Simulation summary

When Be_i diffusion in zinc blende indium(III) phosphide (path: the lowest for long-range travel, charge +2) is calculated with r2SCAN (remark: a rival form or path lies close; this method missed its lab check), the lowest principal value of the migration dipole tensor, P_saddle − ⟨P_ground⟩ with the ground state averaged over its orientations (positive when it dilates the lattice) is -3.7 eV, the intermediate principal value of the saddle-point elastic dipole tensor relative to the orientation-averaged ground state (positive = expansive) is -2.8 eV and the maximum eigenvalue of the elastic dipole difference P_saddle − ⟨Pgs⟩, with ⟨ ⟩ the average over orientations (positive = expansive) is 4.4 eV. When Co_i diffusion in theta-aluminum oxide (path: the lowest for long-range travel along one line, charge 0) is calculated with PBEsol (remark: a rival form or path lies close; the supercell may bias an open shell's anisotropy; not checked against measurements), the lowest principal value of the migration dipole tensor, P_saddle − ⟨P_ground⟩ with the ground state averaged over its orientations (positive when it dilates the lattice) is -2.6 eV, the intermediate principal value of the saddle-point elastic dipole tensor relative to the orientation-averaged ground state (positive = expansive) is -2.0 eV and the maximum eigenvalue of the elastic dipole difference P_saddle − ⟨Pgs⟩, with ⟨ ⟩ the average over orientations (positive = expansive) is 6.3 eV. When vacancy-mediated Mo diffusion on the Ni sublattice in cubic Ni (nickel) (Fm-3m) (path: the lowest for long-range travel) is calculated with RPBE (remark: a rival form or path lies close; this method missed its lab check), the lowest principal value of the migration dipole tensor, P_saddle − ⟨P_ground⟩ with the ground state averaged over its orientations (positive when it dilates the lattice) is -5.0 eV, the intermediate principal value of the saddle-point elastic dipole tensor relative to the orientation-averaged ground state (positive = expansive) is -1.2 eV and the maximum eigenvalue of the elastic dipole difference P_saddle − ⟨Pgs⟩, with ⟨ ⟩ the average over orientations (positive = expansive) is 4.7 eV. When As migration by the interstitial mechanism in zinc-blende GaP (F-43m) (path: the lowest for long-range travel, charge +1) is calculated with r2SCAN (remark: a rival form or path lies close; not checked against measurements), the lowest principal value of the migration dipole tensor, P_saddle − ⟨P_ground⟩ with the ground state averaged over its orientations (positive when it dilates the lattice) is -8.0 eV, the intermediate principal value of the saddle-point elastic dipole tensor relative to the orientation-averaged ground state (positive = expansive) is -2.1 eV and the maximum eigenvalue of the elastic dipole difference P_saddle − ⟨Pgs⟩, with ⟨ ⟩ the average over orientations (positive = expansive) is 7.6 eV. When S_i diffusion in 3C-silicon carbide (path: the lowest for long-range travel, charge +2) is calculated with PBEsol (remark: not checked against measurements), the lowest principal value of the migration dipole tensor, P_saddle − ⟨P_ground⟩ with the ground state averaged over its orientations (positive when it dilates the lattice) is -13.2 eV, the intermediate principal value of the saddle-point elastic dipole tensor relative to the orientation-averaged ground state (positive = expansive) is -6.7 eV and the maximum eigenvalue of the elastic dipole difference P_saddle − ⟨Pgs⟩, with ⟨ ⟩ the average over orientations (positive = expansive) is 8.2 eV. We ran PBEsol on vacancy-mediated Ge diffusion on the Ta sublattice in bcc tantalum metal (path: the lowest for long-range travel) (remark: this method missed its lab check) and found that its lowest principal value of the migration dipole tensor, P_saddle − ⟨P_ground⟩ with the ground state averaged over its orientations (positive when it dilates the lattice) is -3.8 eV, its intermediate principal value of the saddle-point elastic dipole tensor relative to the orientation-averaged ground state (positive = expansive) is 2.2 eV and its maximum eigenvalue of the elastic dipole difference P_saddle − ⟨Pgs⟩, with ⟨ ⟩ the average over orientations (positive = expansive) is 3.3 eV. When Ru_i diffusion in cubic aluminum arsenide (path: the lowest for long-range travel, charge 0) is calculated with PBEsol (remark: not checked against measurements), the lowest principal value of the migration dipole tensor, P_saddle − ⟨P_ground⟩ with the ground state averaged over its orientations (positive when it dilates the lattice) is 1.0 eV, the intermediate principal value of the saddle-point elastic dipole tensor relative to the orientation-averaged ground state (positive = expansive) is 4.8 eV and the maximum eigenvalue of the elastic dipole difference P_saddle − ⟨Pgs⟩, with ⟨ ⟩ the average over orientations (positive = expansive) is 5.4 eV. When Ar migration by the interstitial mechanism in MgO (Fm-3m) (path: the lowest for long-range travel, charge 0) is calculated with HSE06 (remark: a rival form or path lies close; not checked against measurements), the lowest principal value of the migration dipole tensor, P_saddle − ⟨P_ground⟩ with the ground state averaged over its orientations (positive when it dilates the lattice) is -22.2 eV, the intermediate principal value of the saddle-point elastic dipole tensor relative to the orientation-averaged ground state (positive = expansive) is 9.1 eV and the maximum eigenvalue of the elastic dipole difference P_saddle − ⟨Pgs⟩, with ⟨ ⟩ the average over orientations (positive = expansive) is 17.1 eV. We ran r2SCAN on F migration by the vacancy mechanism in cubic Y2O3 (Ia-3) (path: the lowest for long-range travel, on O's site, paired with a vacancy of O, charge +3) (remark: the pair may not be bound; a rival form or path lies close; not checked against measurements) and found that its lowest principal value of the migration dipole tensor, P_saddle − ⟨P_ground⟩ with the ground state averaged over its orientations (positive when it dilates the lattice) is -2.0 eV, its intermediate principal value of the saddle-point elastic dipole tensor relative to the orientation-averaged ground state (positive = expansive) is 3.5 eV and its maximum eigenvalue of the elastic dipole difference P_saddle − ⟨Pgs⟩, with ⟨ ⟩ the average over orientations (positive = expansive) is 6.7 eV. We ran HSE06 on Pd_i diffusion in A-lanthana (path: the lowest for long-range travel within one plane, charge 0) (remark: a rival form or path lies close; not checked against measurements) and found that its lowest principal value of the migration dipole tensor, P_saddle − ⟨P_ground⟩ with the ground state averaged over its orientations (positive when it dilates the lattice) is -4.4 eV, its intermediate principal value of the saddle-point elastic dipole tensor relative to the orientation-averaged ground state (positive = expansive) is -4.3 eV and its maximum eigenvalue of the elastic dipole difference P_saddle − ⟨Pgs⟩, with ⟨ ⟩ the average over orientations (positive = expansive) is -0.6 eV. We ran r2SCAN on Co_i diffusion in zircon-type hafnium orthosilicate (path: the lowest for long-range travel along one line, charge 0) (remark: a rival form or path lies close; the supercell may bias an open shell's anisotropy; not checked against measurements) and found that its lowest principal value of the migration dipole tensor, P_saddle − ⟨P_ground⟩ with the ground state averaged over its orientations (positive when it dilates the lattice) is -2.4 eV, its intermediate principal value of the saddle-point elastic dipole tensor relative to the orientation-averaged ground state (positive = expansive) is -0.4 eV and its maximum eigenvalue of the elastic dipole difference P_saddle − ⟨Pgs⟩, with ⟨ ⟩ the average over orientations (positive = expansive) is 5.2 eV. We ran r2SCAN on Ga_i diffusion in fluorite calcium fluoride (path: the lowest for long-range travel, charge +3) (remark: depends on the cell's size; not checked against measurements) and found that its lowest principal value of the migration dipole tensor, P_saddle − ⟨P_ground⟩ with the ground state averaged over its orientations (positive when it dilates the lattice) is 0.6 eV, its intermediate principal value of the saddle-point elastic dipole tensor relative to the orientation-averaged ground state (positive = expansive) is 3.3 eV and its maximum eigenvalue of the elastic dipole difference P_saddle − ⟨Pgs⟩, with ⟨ ⟩ the average over orientations (positive = expansive) is 20.7 eV.